{"compound": "beta-trisilicon tetranitride", "system": "S_N, 2c (on the threefold axis) N site, charge -1", "method": "DFT (PBEsol)", "remark": "its small supercell probably lowers the symmetry", "S self-force constant along the softest principal axis [eV/Å²]": 7.3, "on-site force constant of S along the intermediate principal axis [eV/Å²]": 21.3, "maximum principal value of the onsite force-constant tensor Φii of the sulfur atom [eV/Å²]": 26.2}